First-principles data

Task: estimate the r2SCAN result for a Ga atom (bonded to 4 O; 2.33 Å from the defect) at interstitial H (charge +1; as a hydroxyl; nearest metals Ga at 2.3 Å, Zn at 2.5 Å, Zn at 2.7 Å, In at 2.8 Å and In at 3.5 Å) in a-InGaZnO4 (cooling rate 270 K/ps) (remark: not checked against measurements; a learned potential made the glass; includes a lasting rearrangement of the glass; without the cell's charged background, about 0.2 eV higher per unit of positive charge; with the core hole its sign may differ).
Answer: initial-state Ga 1s core-level binding energy shift relative to the Ga average in the defect-free film -0.02 eV and initial-state Ga 1s core-level shift (CLS) from the same atom's binding energy in the pristine structure 0.18 eV

Q: What does r2SCAN give for a Ga atom (bonded to 5 O; 3.49 Å from the defect) at an O vacancy holding one H (charge -1; as H on metal; the missing O was bonded to 3 Ga; nearest metals Ga at 1.6 Å, Ga at 1.6 Å, Ga at 2.1 Å, Ga at 3.3 Å and Ga at 3.4 Å) in amorphous Ga2O3 (a-Ga2O3) (remark: not checked against measurements; a learned potential made the glass; metals trap two of the electrons, and in HSE06 such forms are almost never as stable as charge +1; without the cell's charged background, about 0.2 eV higher per unit of positive charge; with the core hole its sign may differ)?
A: The initial-state Ga 1s core-level binding energy shift relative to the Ga average in the defect-free film is -0.22 eV and the initial-state Ga 1s core-level shift (CLS) from the same atom's binding energy in the pristine structure is 0.01 eV.